Simulation summary

Formula	Space group	System	Method	Result
Fe4As4TeSe3	P1	-	PET-OMat-S (machine-learned potential)	formation energy -0.30 eV/atom
Bi2O2Se	I4/mmm	Te incorporated on the Se sublattice, Te doping level: 20%	LDA+SOC	computed gap between filled and empty levels 0.158 eV
marcasite-type OsTe2	-	(100)-oriented surface, thickness t = 21.1 Å	GGA-PBEsol	surface energy 1.78 J/m2
CaSr2BaSe4	P2/m	neutral Ca antisite on the Sr site (site 1 of 2), 32 atoms per supercell, pure elements as reference	GGA-PBEsol	formation energy 0.30 eV
ordered Mg0.625Zn0.375	C2/m	Sn incorporated on the Zn sublattice (next to 8 Mg and 4 Zn), substituted fraction x = 1/12	r²SCAN	density of states within about 0.4 eV of the Fermi level 0.319 states/eV per atom
SnCd2GeP4	I-4	-	MS0	computed band gap 1.10 eV
Mo2W2GeSi7	P4mm	neutral missing W atom (next to 4 Ge and 6 Si), simulation box of 48 atoms	r²SCAN+SOC	density of states within about 0.4 eV of the Fermi level 0.168 states/eV per atom
Cu4Ag3	Cm	(010)-oriented surface, thickness t = 5.5 Å	EAM (force field)	surface energy 1.23 J/m2
CaHfN2	R-3m	-	HSE	computed band gap 1.48 eV
Al2SrAs2	R-3m	Zn incorporated on the Al sublattice, substituted fraction x = 1/14	r²SCAN	lattice constant a 4.058 Å; lattice constant c 25.98 Å; mean distance from the doped site to its 4 nearest neighbours 2.536 Å; change in volume per atom -0.370 %
WGe2	I4/mmm	Pd incorporated on the W sublattice, substituted fraction x = 1/9	BLYP	density of states within about 0.4 eV of the Fermi level 0.280 states/eV per atom
Zn3Mg2SSe4	Imm2	-	r²SCAN+D3(BJ)	computed smallest direct gap 2.303 eV
Ba2MgAu6Si	R-3m	(11-20) surface, 13.5 Å film	r²SCAN	surface energy 0.68 J/m2
Ag2H2F5	Immm	-	optPBE-vdW	density of states within about 0.2 eV of the Fermi level 0.555 states/eV per atom
ordered In0.5Al0.5I2	P21/m	neutral I self-interstitial, simulation box of 24 atoms	r²SCAN+rVV10	largest shift of a host atom 2.983 Å
Sc4MgC2S	P-6m2	-	PET-OMat-S (machine-learned potential)	elastic constant C44 17.16 GPa; Poisson's ratio (Hill average) 0.279; longitudinal speed of sound in a polycrystal 6.327 km/s; transverse speed of sound in a polycrystal 3.504 km/s; elastic Debye temperature 446.5 K